Computed values

* CsK2ScP2O8 (P-3m1), -2.4% axial strain in the [11-20] direction: r²SCAN average lateral strain 0.889 %
* Pb3Sn2S2Se3 (R3m), -1% equibiaxial strain in (11-20): GGA-PBEsol (remark: without LO-TO splitting) ω_max(Γ) 223 cm^-1